A neutral vacancy on the Mg sublattice (V_Mg) (site 5 of 6) in orthorhombic Mg6S3SeTe2 (Pmm2) (24 atoms per supercell) was studied in DFT-PBEsol (remark: doubtful: the moment doesn't fit the electron count, so bands are partly filled on this k-mesh), where its total magnetization of the cell equals 0.874 μB and its maximum local spin moment equals 0.108 μB.

Te substituting for Br in Na4PBr (R-3m) (1 in 4) was studied in DFT (r2SCAN) (remark: doubtful: the moment doesn't fit the electron count, so bands are partly filled on this k-mesh), where its total magnetization of the cell equals 0.800 μB and its maximum local spin moment equals 0.109 μB.

A neutral vacancy on the C sublattice (V_C) in 3C-silicon carbide (F-43m) (54 atoms per supercell) was studied in DFT-PBEsol (remark: doubtful: the moment doesn't fit the electron count, so bands are partly filled on this k-mesh), where its total magnetization of the cell equals 0.622 μB and its maximum local spin moment equals 0.034 μB.

Within DFT (LDA), a neutral Ga-on-P antisite (Ga_P) (site 3 of 4) in monoclinic ordered Ga0.6Al0.4P0.8As0.2 (Cm) (30 atoms per supercell) (remark: doubtful: the moment doesn't fit the electron count, so bands are partly filled on this k-mesh) is found to have a total magnetization of the cell of 0.518 μB and a maximum local spin moment of 0.166 μB.

N replacing S (N_S) (site 4 of 8) in trigonal ordered Na0.75Li0.25S (P3m1) (doped with 4.17% nitrogen) was studied in PBE+D3(BJ), where its total magnetization of the cell equals 1 μB and its maximum local spin moment equals 0.535 μB.

A neutral In vacancy in InN (F-43m) (32-atom cell) was studied in DFT-PBEsol, where its total magnetization of the cell equals 3.073 μB and its maximum local spin moment equals 0.496 μB.

Fe replacing Ge (Fe_Ge) (site 2 of 2) in monoclinic SnGe2N4 (Cc) (doped with 25% iron) was studied in DFT (r2SCAN), where its total magnetization of the cell equals 4 μB and its maximum local spin moment equals 3.569 μB.

N replacing O (N_O) in stishovite (silicon dioxide) (P42/mnm) (substituted fraction x = 1/16) was studied in DFT-PBE, where its total magnetization of the cell equals 1 μB and its maximum local spin moment equals 0.762 μB.

Within DFT-PBE, P replacing O (P_O) (site 1 of 3) in thortveitite-type cadmium pyrovanadate (substituted fraction x = 1/21) is found to have a total magnetization of the cell of 1 μB and a maximum local spin moment of 0.334 μB.

B replacing C (B_C) (next to 4 Si) in tetragonal HfSi4C5 (I-4) (substituted fraction x = 1/20) was studied in r2SCAN+rVV10, where its total magnetization of the cell equals 1 μB and its maximum local spin moment equals 0.178 μB.

Within DFT-PBE, a neutral vacancy on the Si sublattice (V_Si) (site 5 of 5) in trigonal SnSi5C6 (P3m1) (36 atoms per supercell) (remark: doubtful: the moment doesn't fit the electron count, so bands are partly filled on this k-mesh) is found to have a total magnetization of the cell of 1.285 μB and a maximum local spin moment of 0.174 μB.

Al replacing Co (Al_Co) (site 2 of 2) in C14 Laves phase TaCo2 (substituted fraction x = 1/24) was studied in DFT-PBE (remark: doubtful), where its total magnetization of the cell equals 6.46 μB.

Within DFT-PBE, a neutral Mg-on-Sn antisite (Mg_Sn) in ilmenite-type magnesium metastannate (40 atoms per supercell) is found to have a total magnetization of the cell of 2 μB and a maximum local spin moment of 0.241 μB.

Within DFT (LDA), Pb replacing In (Pb_In) in rhombohedral ordered In0.5GaAl0.5O3 (R3) (substituted fraction x = 1/4) is found to have a total magnetization of the cell of 0.926 μB and a maximum local spin moment of 0.204 μB.

Within DFT-PBEsol, a neutral vacancy on the Li sublattice (V_Li) in rhombohedral lithium nitrate (R-3c) (40 atoms per supercell) is found to have a total magnetization of the cell of 0.999 μB and a maximum local spin moment of 0.052 μB.

Al replacing Si (Al_Si) (site 1 of 2) in trigonal TiSiC2 (P3m1) (substituted fraction x = 1/8) was studied in LAK (remark: doubtful: the moment doesn't fit the electron count, so bands are partly filled on this k-mesh), where its total magnetization of the cell equals 0.718 μB and its maximum local spin moment equals 0.069 μB.

A neutral Mn-on-Fe antisite (Mn_Fe) (site 1 of 2) in orthorhombic MnFe3F8 (Cmmm) (24 atoms per supercell) was studied in PBEsol+U (remark: not the ground state), where its total magnetization of the cell equals 35 μB and its maximum local spin moment equals 4.705 μB.

A neutral Cd vacancy (next to 4 S) in Cd4S3Se (Pmm2) (32-atom cell) was studied in DFT (LDA) (remark: doubtful: the moment doesn't fit the electron count, so bands are partly filled on this k-mesh), where its total magnetization of the cell equals 0.866 μB and its maximum local spin moment equals 0.171 μB.

As substituting for S in Mg2SSe (R-3m) (1 in 8) was studied in DFT-PBEsol (remark: doubtful: the moment doesn't fit the electron count, so bands are partly filled on this k-mesh), where its total magnetization of the cell equals 0.867 μB and its maximum local spin moment equals 0.212 μB.

Vanadium replacing Si (site 2 of 2) in kyanite (Al2SiO5) (substituted fraction x = 1/4) was studied in DFT (r2SCAN), where its total magnetization of the cell equals 0.999 μB and its maximum local spin moment equals 0.943 μB.

Within optB88-vdW, Sn replacing P (Sn_P) in cristobalite-like boron phosphate (substituted fraction x = 1/5) is found to have a total magnetization of the cell of 1 μB and a maximum local spin moment of 0.166 μB.

A neutral vacancy on the Cl sublattice (V_Cl) in α-magnesium dichloride (R-3m) (36 atoms per supercell) was studied in PBEsol+D3(BJ) (remark: doubtful: a missing or small moment may come from starting with too little spin, or none), where its total magnetization of the cell equals 0.000 μB and its maximum local spin moment equals 0.000 μB.

Within DFT-PBE, Cl substituting for O in ZrO2 (P42/nmc) (1 in 16) is found to have a total magnetization of the cell of 1 μB and a maximum local spin moment of 0.504 μB.

Within DFT (LDA), a neutral vacancy on the Hf sublattice (V_Hf) in monoclinic ordered Hf0.5Zr0.5O2 (C2/m) (36 atoms per supercell) is found to have a total magnetization of the cell of 4 μB and a maximum local spin moment of 0.462 μB.